According to ωB97M-V/C-PCM//B3LYP-D4, the aqueous cleavage of the B-N bond of B(OH)2-NHBH2 (a cluster model of boron nitride) by water (helped by H3PO4) (3 further explicit waters, etchant at 1 mol/L, associative path) (remark: this method missed its lab check; in ωB97M-V/SMD it lies below a neighboring minimum, so is no barrier from that side) has a TS3 free energy vs. free reactants (B-N bond rupture, 25 °C) of 56.9 kJ/mol.
At the ωB97M-V/C-PCM//B3LYP-D4 level, the O–O-preserving pathway for Zr–N cleavage by H2O2(aq) in a Zr(OH)3-NHZr(OH)3 cluster representing the oxidized surface of zirconium nitride (3 further explicit waters, etchant at 1 mol/L, a path on which the metal first binds the new group) (remark: this method missed its lab check; in ωB97M-V/SMD it lies below a neighboring minimum, so is no barrier from that side; includes the metal's uptake of water; the metal may hold too few waters; forms with a further bridge, which can be much lower, were left out) shows a ΔG(TS3) vs. separated reactants (Zr–O formation, H transfer, 25 °C) of -203.1 kJ/mol.